Simulation summary

a regular Si-O bond near the interface of amorphous Al2O3 on amorphous SiO2, 0.4 Å into the amorphous Al2O3 from interface 1, total charge 0, reaction: among the atoms of Si-O + a free H atom, a step that breaks Al-O, Al-O and Al-O and forms Al-O and O-H by HISS + transition-state theory with a kT/h prefactor (remark: one path at one site in one model; a more direct path may be much lower; not checked against measurements) => log10 of the zero-point-corrected forward rate per second (at 125 °C) -13.3, log10 of the zero-point-corrected forward rate per second (at 400 °C) -2.4, log10 of the zero-point-corrected reverse rate per second (at 125 °C) 3.8, log10 of the zero-point-corrected reverse rate per second (at 400 °C) 7.7
zinc-blende InP in F-43m, Be on In's site next to P on In's site, charge -1, Cs symmetry, local vibrational mode: the 12th highest of 13 found about its light atoms, in a phonon gap by r2SCAN (remark: its lab check passed, but had no case like this; further local modes may be missing; the cell may be too small) => harmonic wavenumber 202 cm-1
(101) surface of α-cristobalite (SiO2) with 4.9 F nm⁻², recoil ejection of SiF from the surface, kick 25° from the outward normal at a random open azimuth to the group SiF as a whole, which has 3 Si-O bonds to the surface and whose Si lies 1.45 Å below the highest atom, 1.63 nm² cell at 0 K by r2SCAN (remark: not checked against measurements) => frozen-atom removal energy (to take neutral SiF far away with every atom frozen) 16.16 eV
Si2N2O, primary Si recoil, sinoite structure, c < b < a, PKA with 3 N and 1 O nearest neighbours, 200 atoms at 0 K, launch direction [0.15 0.22 -1] lying 48° from the nearest bond, closest pass 0.8 Å to the N atom 3.1 Å ahead by r2SCAN molecular dynamics (remark: this method missed its lab check in oxides; from the kinematics of one head-on collision with a free atom) => minimum Xe ion energy to give the threshold recoil (for any lasting damage) 102 eV, minimum electron energy to give the threshold recoil (for any lasting damage) 505 keV
GaAs(110) slab, initially bare, with O surface coverage of 13.3 atoms per square nanometre, 1.35 nm^2 surface supercell by r2SCAN+rVV10 (remark: a rebuilt layer, which a real surface needn't reach) => number of broken back bonds in the cell 18
monoclinic ZrO2, technetium-for-zirconium substitution (Tc_Zr), net magnetization 2 μB (q = -3), 1 μB (q = -4), metastable geometry for q = -4 by DD-r2SCAN (remark: one charge is never the lowest (negative U); the spin is unsure; such values missed their lab check) => vertical photoionization energy (electron release from charge -4) 1.60 eV
LaF3 surface with (0001) orientation, ligand transfer F* + TiCl4 → Cl* + TiFCl3, which hands Cl to a top La atom (originally bonded to 9 F; already with 1 Cl in place of as many F), 1.33 nm^2 surface supercell by HSE06-D3(BJ)//r2SCAN+rVV10 (remark: r2SCAN+rVV10 missed its lab check on barriers; a lower path may exist; other bonds change too) => activation barrier (from the adsorbed state) 0.44 eV, transition-state energy (relative to the separated reactants) -0.98 eV, reverse barrier (from the adsorbed products) 0.83 eV, overall barrier (largest rise from any state to a later one, desorption included) 1.38 eV
θ-Al2O3, magnesium-for-aluminum substitution paired with an aluminum vacancy (Mg_Al–V_Al), charge -1, spin 3/2, on the Al site with 4 O at a mean 1.77 Å and the Al site with 6 O at a mean 1.93 Å, about Cs symmetry, nucleus: Al with 6 O at 1.80 to 1.99 Å, part of the defect, 6.25 Å from the atom with the most spin by PBEsol on HSE06 geometries (remark: the ground state is unsure) => quadrupole coupling eQVzz/h of ²⁷Al -7.53 MHz, net spin on the atom (in its Voronoi cell) -0.002 electrons
polar orthorhombic Hf0.5Zr0.5O2(111) thin film (space group Pca2_1) with platinum (111) top and bottom electrodes shorted together, 6 cation planes thick, ordered alloy, fcc Pt strained to fit the film, abrupt single-domain model, polarization counted from cubic fluorite, with 1/2 N added for each outermost cation at its top interface, polarized toward the top interface, planes counted from the interface that the polarization points away from by r2SCAN+rVV10 (remark: not checked against measurements; an electrode reconstructed) => mean cation Bader charge in cation plane 1 2.62 e, mean cation Bader charge in cation plane 2 2.67 e, mean cation Bader charge in cation plane 3 2.67 e, mean cation Bader charge in cation plane 4 2.67 e, mean cation Bader charge in cation plane 5 2.67 e, mean cation Bader charge in cation plane 6 2.63 e
H/Si(100)-(2×1) at 1 ML coverage (one H on each dimerized Si), band of the antisymmetric Hf-N stretch of N bonded to two C and Hf (mixed with the rock of CH3 bonded to C; skeletal bend at N bonded to two C and Hf; one mode per cell) at the reacting site after the step Si-H* + Hf(NEt2)4 → Si-Hf(NEt2)3* + HNEt2, supercell cross-section 1.2 nm² by rev-vdW-DF2 (remark: the product may have lower forms) => harmonic wavenumber 429 cm-1
extra Sb atom in amorphous sp²-bonded BN, lowest-energy site per supercell, averaged over supercells by r2SCAN (remark: not checked against measurements; the glass is a bond-switching model; the guest binds to a flaw of the glass in some cells) => transition level above valence band (+2/+1) 0.34 eV, transition level above valence band (+1/0) 0.46 eV
an intermediate of the gas-phase ligand exchange Rh(EtCp)(cod) + Al(CH3)3 → Rh(CH3)(cod) + Al(EtCp)(CH3)2, singlet, with both the old and the new bonds; cod: 1,5-cyclooctadiene by r2SCAN-D4//ωB97X-D3(BJ) (remark: not checked against measurements) => enthalpy at 298 K relative to the separated reactants 11.8 kJ/mol
non-crystalline Ga-Zn oxide of metal composition Ga:Zn = 1:5, O atom (bonded to 1 Ga and 3 Zn; to 1 Ga and 2 Zn without the defect; 3.43 Å from the defect) at interstitial H (charge -1; as a hydroxyl; nearest metals Zn at 2.4 Å, Zn at 2.6 Å, Zn at 2.7 Å, Zn at 2.7 Å and Zn at 2.7 Å) by LAK on r2SCAN geometries (remark: such values missed their lab check; a learned potential made the glass; metals trap two of the electrons, and in HSE06 such forms are almost never as stable as charge +1; includes a lasting rearrangement of the glass) => quadrupole coupling C_Q of ¹⁷O -3.16 MHz
the reaction N(CH3)2* → CH3NCH2* + H* on Si-terminated NbSi2(10-12) precovered with 5.9 N per nm², 1.53 nm² cell by rev-vdW-DF2 (remark: the layer has a lower arrangement that the search missed; the surface itself rearranges; the barrier may be too low, as DFT didn't follow the whole path) => C-H distance in the transition state (breaking bond) 1.76 Å, magnitude of the transition state's imaginary frequency (rigid slab) 247 cm-1, net Bader charge on the adsorbate in the transition state -0.81 e, zero-point correction to the forward barrier -0.17 eV
CaF2 in Fm-3m, La on Ca's site next to O on F's site, charge 0, C3v symmetry by RPBE at r2SCAN's lattice => bond length O-La (at the defect) 2.176 Å
MgZn3Se4 in P-43m, no. 215, antimony-for-zinc substitution (Sb_Zn), alloy with an ordered atomic arrangement by DD-RSH-CAM => emission width at 300 K (hole capture at charge 0) 0.48 eV
Ga2O3 in the amorphous phase, Ga atom (bonded to 5 O; to 6 O without the defect; 3.62 Å from the defect) at an O vacancy (charge +2; the missing O was bonded to 3 Ga; nearest metals Ga at 1.7 Å, Ga at 2.0 Å, Ga at 2.8 Å, Ga at 3.3 Å and Ga at 3.3 Å) by HSE06 on r2SCAN geometries (remark: such values missed their lab check; a learned potential made the glass; includes a lasting rearrangement of the glass) => quadrupole coupling C_Q of ⁷¹Ga -34.7 MHz
zircon (ZrSiO4), lanthanum-for-zirconium substitution paired with a lanthanum-for-zirconium substitution (La_Zr–La_Zr), charge -1, spin 1/2, about Cs symmetry, nucleus: Zr with 8 O at 2.08 to 2.32 Å, 4.53 Å from the atom with the most spin by DD-PBE0 on HSE06 geometries (remark: the isotropic part is numerically unsure by about 3 MHz; the isotropic part lacks core polarization) => isotropic ⁹¹Zr hyperfine coupling a -2.72 MHz
GaP, germanium-for-phosphorus substitution (Ge_P), charge 0, spin 1/2, about C1 symmetry, nucleus: P with 4 Ga at 2.36 to 2.39 Å, 3.81 Å from the atom with the most spin by r2SCAN on HSE06 geometries (remark: sensitive to the k-mesh; the isotropic part lacks core polarization) => isotropic ³¹P hyperfine coupling a 37.1 MHz, axial ³¹P hyperfine coupling b (A∥ = a + 2b) 19.3 MHz
N replacing O, plus added H, near the interface of an amorphous Al2O3 layer on amorphous InGaZnO4, within non-crystalline InGaZnO4, 0.6 Å from interface no. 2 by HSE06 (remark: one site in one model; includes a wider rearrangement of the stack; an unsure charge correction; its depth differs with its charge; the passivant doesn't stay bonded at the defect; not checked against measurements) => passivation reaction energy (negative if exothermic) exchanging atoms with H2 molecules (Fermi level at mid-gap of amorphous InGaZnO4) -1.52 eV
wurtzite AlN in P63mc, O on N's site next to Zr on Al's site, charge 0, spin 1, about Cs symmetry, nucleus: Al with 1 O at 1.82 Å and 3 N at 1.85 to 1.88 Å, 3.21 Å from the atom with the most spin, mean of 2 alike by PBEsol on HSE06 geometries (remark: the ground state is unsure) => quadrupole coupling eQVzz/h of ²⁷Al 8.87 MHz, net spin on the atom (in its Voronoi cell) 0.011 electrons
an O vacancy with added Cl near the interface of amorphous HfO2 on amorphous SiO2, 5.5 Å into the amorphous HfO2 from interface 1 by HISS (remark: one site in one model; a metastable level in HSE06; the glass itself may hold the carrier; the same calculation in HSE06 missed its lab check) => transition level above valence band of amorphous HfO2 (+2/+1) 0.90 eV
cubic Y2O3, calcium-for-yttrium substitution paired with a silicon-for-yttrium substitution (Ca_Y–Si_Y), charge state -1, total spin 1/2, Y sites with CN = 6 (avg. Y–O 2.28 Å) and CN = 6 (avg. 2.28 Å), point group ≈ C1 by PBEsol on HSE06 geometries (remark: this charge is never the stable one) => net spin on all the Ca atoms 0.00 electrons, net spin on all the O atoms 0.39 electrons, net spin on all the Si atoms 0.01 electrons, net spin on all the Y atoms 0.60 electrons
AlH2(N(CH3)2) adsorbed on Al/Cu-terminated η2-CuAl(001) (axes b < c < a) by rev-vdW-DF2 => shortest bond from adsorbate Al to surface Cu 2.56 Å, shortest bond from adsorbate Al to surface Al 2.69 Å, shortest bond from adsorbate N to surface Al 2.00 Å, shortest bond from adsorbate H to surface Al 1.71 Å, Al-N bond length within the adsorbate 1.98 Å, C-N bond length within the adsorbate 1.49 Å
amorphous In-Ga-Zn-O (In:Ga:Zn = 1:1:2), In atom (bonded to 5 O; 3.03 Å from the defect) at an O vacancy (charge 0; the missing O was bonded to 1 In and 2 Zn; nearest metals Zn at 1.6 Å, Zn at 1.6 Å, In at 2.1 Å, Zn at 2.8 Å and In at 3.0 Å) by LAK on r2SCAN geometries (remark: such values missed their lab check, which had only other elements; a learned potential made the glass) => quadrupole coupling C_Q of ¹¹⁵In 190 MHz
an O vacancy near the interface of SiO2 on Si(111), 0.6 Å into the amorphous SiO2 from interface 1, at a site bonded to 2 Si by HSE06 (remark: one site in one model; one charge is only metastable; this method missed its lab check; includes rebonding) => vertical level above valence band of Si (charge +1 to 0) 0.81 eV, relaxation energy after the vertical transition (charge +1 to 0) 1.69 eV, mass-weighted displacement ΔQ between the charge states (+1/0) 10.2 amu^½ Å
monoclinic HfO2, yttrium-for-hafnium substitution paired with a zirconium-for-hafnium substitution (Y_Hf–Zr_Hf), in the q = -1 charge state by r2SCAN => Bader charge of O (one atom 0.7 Å from the defect's centre) -1.31 e, Bader charge of O (one atom 2.4 Å from the defect's centre) -1.31 e, Bader charge of O (mean over 2 atoms 2.5 Å from the defect's centre) -1.33 e, Bader charge of Hf (one atom 2.7 Å from the defect's centre) 2.64 e, Bader charge of O (one atom 2.9 Å from the defect's centre, the lower in value of 2 sorts there) -1.36 e, Bader charge of O (one atom 2.9 Å from the defect's centre, the higher in value of 2 sorts there) -1.30 e
ZrN in Fm-3m, interstitial Br, Br takes a site of N and pushes that atom out, under 1 bar of Br2, if no compound forms by RPBE on rescaled r2SCAN geometries (remark: not checked against measurements; the small cell strains the interstitial, raising its energy) => log10 of the solubility in Br atoms per host atom (100 °C) -126.3, log10 of the solubility in Br atoms per host atom (400 °C) -72.1, log10 of the solubility in Br atoms per host atom (800 °C) -46.9
non-crystalline In-Zn oxide of metal composition In:Zn = 1:5, O atom (bonded to 2 In and 2 Zn; 2.62 Å from the defect) at an O vacancy (charge 0; the missing O was bonded to 2 In and 2 Zn; nearest metals In at 1.5 Å, Zn at 2.0 Å, In at 2.5 Å, Zn at 2.5 Å and Zn at 3.3 Å) by r2SCAN (remark: such values missed their lab check; a learned potential made the glass; includes a lasting rearrangement of the glass) => quadrupole coupling C_Q of ¹⁷O 3.51 MHz, field-gradient asymmetry η 0.38
the transition state in the aqueous cleavage of the Si-Ge bond of Si(GeH3)(OH)2-GeH3 (a cluster model of SiGe) by water, no further explicit waters, etchant at 1 mol/L, direct path with no adduct; at this point: Si-O forms, Si-Ge breaks and H transfer by ωB97M-V/SMD//B3LYP-D4 => Si-Ge Wiberg bond order (bond to the leaving group) 0.27, intrinsic atomic orbital charge on the central Si 1.45 e, intrinsic atomic orbital charge on the leaving Ge -0.33 e, Si-O Wiberg bond order (forming bond) 0.47
HF-driven scission of the Ge–O bond of Ge(GeH3)3–OGeH3, a cluster model of native germanium oxide, in aqueous solution, explicit solvation by 3 further H2O, 1 mol dm⁻³ etchant, by an associative mechanism by ωB97M-V/SMD//B3LYP-D4 (remark: this method missed its lab check; rough, as its top isn't a saddle) => Gibbs energy barrier at 25 °C (largest rise from the reactants or any minimum reached first) 66.9 kJ/mol, log10 of the Eyring rate per bond in s⁻¹ (25 °C, 1 mol/L of etchant) 1.1, log10 of the second-order Eyring rate constant per bond in L mol⁻¹ s⁻¹ (25 °C, dilute limit) 1.1
reaction Mo((CH3)3CN)2(N(CH3)2)2* → Mo((CH3)3CN)(N(CH3)2)2* + (CH3)3CN* on Mo(321) precovered with 1.8 (CH3)3CN per nm², cell cross-section 1.67 nm^2 by RPBE//rev-vdW-DF2 => energy of the transition state relative to the gas-phase reactant 1.77 eV